DFT results

Q: What does LAK on r²SCAN geometries give for a Zn atom (bonded to 4 O; 3.66 Å from the defect) at an O vacancy holding one H (charge +1; as H on metal; the missing O was bonded to 1 Ga and 3 Zn; nearest metals Ga at 1.8 Å, Zn at 1.9 Å, Zn at 2.9 Å, Zn at 3.1 Å and Ga at 3.3 Å) in InGaZnO₄ quenched into the amorphous state at 3 K ps⁻¹ (remark: such values missed their lab check; a learned potential made the glass; includes a lasting rearrangement of the glass)?
A: The quadrupole coupling C_Q of ⁶⁷Zn is 11.0 MHz.